Simulation summary

crystal; system; theory; remark; quadrupole coupling C_Q of ¹⁷O [MHz]; field-gradient asymmetry η
amorphous InGaZnO4 of low density (4.75 g/cm³); O atom (bonded to 2 In and 2 Zn at 1.99 to 2.31 Å), defect-free, quenched sample 3; r2SCAN meta-GGA; "such values missed their lab check; a learned potential made the glass"; 2.29; 0.75